A surface Hf atom (bonded to 6 O, and to N of the adsorbate; 1.8 Å below the adsorbate-free surface's top heavy atom; one of 2 alike) beside the adsorbed product of the step O-Hf(C5H5)(NMe2)2* + O3 → O-Hf(C5H5)(NMe2)(NMeCH2-OOOH)* (earlier: HfCp(NMe2)3 binds at O-H and loses NMe2 as HNMe2) on hydroxylated monoclinic HfO2(-111), with 2.3 terminal OH and 2.3 bridging OH per nm² (coverage 0.76 per nm²) was studied in PBEsol ΔSCF on r2SCAN+rVV10 geometries (remark: its lab check passed, but had no case like this; its calibration, in a metal, may not carry over; the product may have lower forms; less sure for a transition metal in a compound), where its Hf 4f7/2 XPS binding energy referred to the vacuum level of the surface before adsorption and calibrated to a single measured peak equals 20.98 eV.
An O atom (bonded to 1 In, 1 Ga and 1 Zn; 3.01 Å from the defect) at interstitial H (charge -1; as H on metal; nearest metals In at 1.8 Å, In at 2.8 Å, Ga at 3.0 Å, Zn at 3.2 Å and In at 3.3 Å) in amorphous InGaZnO4 of low density (5.24 g/cm³) was studied in LAK on r2SCAN geometries (remark: such values missed their lab check; a learned potential made the glass; usually not the lowest form at this charge; includes a lasting rearrangement of the glass), where its oxygen-17 quadrupolar coupling C_Q equals 3.85 MHz.
Within r2SCAN + a Boltzmann size-effect model, MgAg2Cd (Fm-3m, No. 225) ((110) top surface, current in that plane and perpendicular to [1-10], single crystal with fully diffuse surfaces) (remark: not checked against measurements; its bulk resistivity comes from a calculation that missed its lab check) is found to have a ρ_film (5 nm, 295 K) of 9.97 micro-ohm cm, a ρ_film (10 nm, 295 K) of 7.64 micro-ohm cm and a ρ_film (20 nm, 295 K) of 6.20 micro-ohm cm.
substitutional Br on one Si site 2.7 Å below the Si-terminated IrSi(011) surface (axes b < a < c) was studied in BEEF-vdW on rescaled rev-vdW-DF2 geometries (remark: the same calculation in rev-vdW-DF2 missed its lab check on pure metals; a whole plane shifted sideways, so it may depend on the slab's size; reference state: a whole plane shifted sideways, so it may depend on the slab's size), where its impurity segregation energy, E(this site) − E(same site type 4.5 Å deep) equals 0.58 eV.